According to HSE06, triclinic C$_3$H$_{14}$FGe$_2$InN$_2$O$_7$ (space group P-1) has a calculated energy band gap of 5.2 eV.

According to r2SCAN, triclinic ordered Mg$_2$In$_{2.5}$Ga$_{0.5}$ (space group P-1) has a gallium 4p occupation number per atom of 2.4 and a Ga 4p-band center vs. E$_F$ (occupied states) of -3.06 eV.